First-principles data

At the ωB97M-V//ωB97X-D3(BJ) level, the gas-phase dissociative ionization e⁻ + Co(C2Me2)(CO)(NO) → Co(C2Me2)(CO) + NO⁺ + 2 e⁻ (C2Me2: 2-butyne) (remark: not checked against measurements; far from the other functionals; spin-contaminated) shows a thermodynamic threshold energy at 0 K of 11.19 eV.
According to hybrid DFT (HSE06), nitrogen incorporated in place of oxygen in an amorphous In-Zn-O network (In-to-Zn ratio of 1 to 5) (at an O site originally bonded to Zn at 1.90 Å, Zn at 1.91 Å, Zn at 1.92 Å, In at 2.30 Å, Fermi level at the conduction band minimum, against ½N2 and ½O2) (remark: a learned potential made the glass; not checked against measurements, and a related check on crystals missed; a single hole may be bound too weakly; one site in one model; may include the glass's own relaxation) has an E_f (q = 0) of 4.87 eV.
According to LAK + Boltzmann transport with a constant relaxation time, La7 Pt3 in P63mc, No. 186 (r2SCAN structure) (remark: the same calculation in r2SCAN missed its lab check on Hall coefficients for a constant mean free path; the mean Hall coefficient's sign depends on the scattering that is assumed) has an ordinary R_H (B ∥ a, B → 0, 295 K) of 10.2 ×10⁻¹⁰ m³/C, a 295 K low-field ordinary Hall coefficient (B along c, electrons negative, holes positive) of -6.79 ×10⁻¹⁰ m³/C and a direction-averaged initial slope dρ_H/dB of the ordinary Hall resistivity at 295 K (negative if electron-like) of 4.56 ×10⁻¹⁰ m³/C.
At the DD-PBE0 on HSE06 geometries level, the fluorine–vacancy complex (F_C–V_Si) in 4H-carborundum (4H polytype, charge 0, spin 1/2, on the hexagonal site of C and the quasi-cubic site of Si, about C1 symmetry, nucleus: Si with 4 C at 1.83 to 1.90 Å, 1.83 Å from the atom with the most spin, the 3rd highest in isotropic coupling's size of 3 such) shows a N↑ − N↓ in the atom's Voronoi cell of 0.014 electrons.
According to ωB97X-D3(BJ), gaseous LaCl3(NCMe)⁻ (doublet, anion of: (acetonitrile)trichlorolanthanum) has a Hirshfeld charge of the lanthanum atom of 0.68 e, a charge on each chlorine atom by Hirshfeld partitioning of -0.41 e, a Hirshfeld charge on the acetonitrile ligand of -0.45 e, a Hirshfeld spin on La of 0.09, a per-atom Cl Hirshfeld spin population of 0.01 and a Hirshfeld spin population on the acetonitrile ligand of 0.90.
According to transition-state theory on r2SCAN+rVV10, a single Mo adatom on the W_0.75In_0.25 top layer of W(110) (remark: not checked against measurements; the added element's arrangement is assumed; the prefactor is assumed, and may be tenfold off) has a rate constant k_ex(25 °C) per path for exchange with a surface atom of 1.1e-29 s⁻¹, a rate constant k_ex(100 °C) per path for exchange with a surface atom of 3.1e-21 s⁻¹, a rate constant k_ex(250 °C) per path for exchange with a surface atom of 1.3e-11 s⁻¹ and a rate constant k_ex(400 °C) per path for exchange with a surface atom of 2.9e-06 s⁻¹.
At the r2SCAN+rVV10 level, Y,Ce-codoped polar orthorhombic (Pca2_1) Hf0.5Zr0.5O2 with Y on 6.25% and Ce on 3.12% of the cation sites and compensating vacancies on 1.56% of the O sites (stress-free, one quasi-random Zr15Hf14Y2CeO63 cell, uniform polarization reversal through the tetragonal structure) (remark: not checked against measurements) shows a transition-state energy for polarization switching, relative to the initial polar state of 46.9 meV per formula unit, an end-point energy difference of the switching path (final minus initial) at fixed dopant arrangement of 26.3 meV per formula unit and a spontaneous polarization P_s (half the switched charge along c) of 46.7 μC cm⁻².
According to a collision-limit estimate on ωB97M-V//PBE0-D3(BJ), the gas-phase reaction VPh4 → VPh3 + Ph (remark: not checked against measurements) has an upper-bound log10 k(p→∞) at 200 °C, with k in s⁻¹ of -7.7, an upper-bound log10 k(p→∞) at 300 °C, with k in s⁻¹ of -2.9 and an upper-bound log10 k(p→∞) at 400 °C, with k in s⁻¹ of 0.5.